First-principles data

monoclinic C7H4F2Se (space group #11) | r²SCAN+D3(BJ) | avg. 1NN shell distance (F site): 1.340 Å
monoclinic C10H2F2O2S2 (space group #15) | r²SCAN+D3(BJ) | avg. 1NN shell distance (F site): 1.325 Å